Computed values

* Ni2Pd7Sb(11-3) surface in C2/m: r²SCAN work function φ 4.80 eV
* Y3ZrCr6Mn2Al6C6 in Cm, double counting: fixed, bands: pbesol, kelvin: 600: PBEsol+DMFT at 600 K with a fixed double counting, paramagnetic PM-state E_gap (DMFT) 0.0 eV, DMFT mass renormalization 1.68, Sommerfeld parameter γ per f.u. in dynamical mean-field theory (DMFT) 93.0 mJ/(mol K²), largest dynamically screened local magnetic moment along a single axis in the paramagnetic phase (DMFT) 0.96 Bohr magnetons, largest instantaneous local magnetic moment along one axis from DMFT 2.21 Bohr magnetons
* h-BN in P63/mmc: r2SCAN+rVV10 ρ_calc 2.33 g cm⁻³, energy above the convex hull of competing phases -1229 meV atom⁻¹, atomization energy per atom 6.96 eV per atom; vs experiment: density = 2.18 g/cm³ (hexagonal (h-BN)), cohesive energy = 6.6 eV per atom (hexagonal)
* CaScVO4 in Pnma: r²SCAN net spin moment 0.00 μ_B/atom
* Bi3WO7 in C2: r2SCAN+U calculated band-gap energy 1.68 eV
* Mn2FeRe2F15 in R3c: r2SCAN+U ρ_calc 5.01 g cm⁻³, energy above the convex hull of competing phases 11 meV atom⁻¹
* MgSc2SiN4 in P21/m: r²SCAN ρ_calc 3.60 g cm⁻³, atomization energy per atom 5.67 eV per atom
* HfNi3 in Pm-3m: r²SCAN ρ_calc 11.67 g cm⁻³, energy above the convex hull of competing phases 34 meV atom⁻¹, atomization energy per atom 5.55 eV per atom, electronic DOS g(EF) 0.15 per eV per atom
* half-Heusler LiMgP: r2SCANh calculated direct band gap 3.62 eV, ρ_calc 1.93 g cm⁻³, energy above the convex hull of competing phases -90 meV atom⁻¹
* Al(NO3)2F in P4bm: r2SCAN+rVV10 atomic volume 11.7 Å3/atom
* Np2Pt2Bi in P4/mbm: r²SCAN ρ_calc 15.00 g cm⁻³, energy above the convex hull of competing phases 13 meV atom⁻¹, atomization energy per atom 5.43 eV per atom, electronic DOS g(EF) 0.39 per eV per atom
* LaYCrO6 in Cc: r²SCAN net spin moment 0.00 μ_B/atom
* In2Ge3N4 in P2_1/m: r²SCAN energy above the convex hull of competing phases 61 meV atom⁻¹, atomization energy per atom 4.02 eV per atom, electronic DOS g(EF) 0.10 per eV per atom
* Rh2CdZn in Fm-3m: r²SCAN ΔEf -0.21 eV per atom
* SrW2O7 in P1: r²SCAN ΔEf -2.62 eV per atom
* Ti17W16B32C17 in P-6m2: r²SCAN bulk modulus 311 GPa
* NaScGeS4 in Pnma, gap: G0W0, wavelength: 589, thickness: 500: r²SCAN calculated Kane energy EP of the lowest direct interband transition 0.00 eV
* NiPdF4 in P2/c: r2SCAN+U calculated direct band gap 2.22 eV
* Ni2MoO5 in P-1: r2SCAN+U maximum local magnetic moment 1.67 Bohr magnetons, magnetic polarization J 0.00 T, energetic preference for ferromagnetism over the lowest-lying alternative ordering -13 meV per magnetic atom
* InZrN in Pnma: r²SCAN ΔEf -0.62 eV per atom
* Cu3ZnTe4(01-12) surface in P3m1: r2SCAN+rVV10 surface energy σ 0.43 J/m2
* 4H-germanium(10-12) surface: r²SCAN (remark: may be polar) surface energy σ 1.18 J/m2; vs experiment: Ge (Fd-3m): surface energy = 1.06 J/m² ({111} implied)
* MnRu2Se5 in C2/m: r2SCAN+rVV10 ρ_calc 6.77 g cm⁻³, energy above the convex hull of competing phases 233 meV atom⁻¹, atomization energy per atom 4.21 eV per atom, electronic DOS g(EF) 0.11 per eV per atom
* Th4AuBi2As in P4/mmm: r2SCAN+rVV10 ρ_calc 12.20 g cm⁻³, energy above the convex hull of competing phases 268 meV atom⁻¹, atomization energy per atom 5.37 eV per atom, electronic DOS g(EF) 0.67 per eV per atom
* Mn2HfAl in Fm-3m: r²SCAN ΔEf -0.20 eV per atom
* Bi2S5 in P2_1: r2SCAN+rVV10 atomic volume 26.8 Å3/atom
* Sc3Co4Pd2In3 in P-3m1: r²SCAN atomic volume 16.2 Å3/atom
* Mn2AlC in P6_3/mmc: GGA-PBEsol net spin moment 0.77 μ_B/atom
* Tl3LuCd4Zn6Mn2Sc2S18 in P2/m: r²SCAN atomic volume 22.5 Å3/atom
* CuC in Immm, without spin polarization: r²SCAN ρ_calc 4.48 g cm⁻³, atomization energy per atom 4.96 eV per atom, electronic DOS g(EF) 0.008 per eV per atom; vs experiment: CuC (face-centered tetragonal, CaC2-like): density = 4.62 g/cm³ (pycnometry)
* SrIn2WTe6 in P-3m1: r²SCAN atomic volume 32.9 Å3/atom
* K2Ba3Fe8Co2As10 in C2/m: r²SCAN ΔEf -0.56 eV per atom